KTlCdSnSe4 (space group I222); PBEsol+D3; calculated smallest direct gap: 1.609 eV
silane (space group I-43m); rVV10; calculated smallest direct gap: 6.635 eV